Calculated properties

1. Ba2Sr2Ca in Immm: r²SCAN calculated Eg 0.00 eV
2. Fe7Sb10O18Cl8 in P-1: r2SCAN+U+rVV10 formation energy -1.45 eV per atom
3. Tl2Cu2NpS4 in C2/m: r²SCAN volume 22.7 A^3/atom
4. Ba5Nb3O3F20 in P63/m: r²SCAN electron band mass 3.60 mₑ
5. Li3Ta7O19 in P6_3/m: r²SCAN valence-band hole effective mass within the ab plane 2.5 mₑ, hole effective mass along the c axis 12 mₑ
6. Co3N in P6_322: r²SCAN shear modulus 95.6 GPa, Young's modulus of elasticity 248 GPa, Poisson's coefficient ν 0.30, volumetric mass density 8.19 g/cm³, bulk modulus of elasticity 203 GPa, universal anisotropy index A^U 0.05 [lab value: Co3N (hexagonal close-packed): density 7.92 g/cm³]
7. Zr2Ti5Ni2Al in P4/mbm: r²SCAN width of the energy range where the principal components of Re ε differ in sign 0.00 eV, interband ε2 averaged over 800–2500 nm 44
8. K2Co(SeO3)2 in C2/m: r2SCAN+U Weiss temperature -31 K
9. Y2ScNi in Pnma: r²SCAN number of electrons in occupied 4d states per Y atom 2.2, occupied Y 4d band centre relative to EF -1.38 eV, number of electrons in occupied 3d states per Sc atom 1.7, occupied Sc 3d band centre relative to EF -1.25 eV, number of electrons in occupied 3d states per Ni atom 8.8, occupied Ni 3d band centre relative to EF -2.18 eV
10. BaAgTe2 in P4/nmm: HSE calculated Eg 0.00 eV
11. BaBiSb in P3m1: HSE calculated Eg 0.00 eV
12. InZr4Se8 in R-3m: r2SCAN+rVV10 C11 98.2 GPa, C12 17.5 GPa, C13 2.2 GPa, C33 20.7 GPa, C44 15.2 GPa, C14 -5.6 GPa